{"formula": "monoclinic NbTa3AsN3", "sg": "Cm", "xc": "r2SCAN", "average nearest-neighbor distance at the 6-coordinate N site [Å]": 2.296}
{"formula": "monoclinic Ti4NO", "sg": "P2/m", "xc": "PBEsol", "average nearest-neighbor distance at the 6-coordinate N site [Å]": 2.071}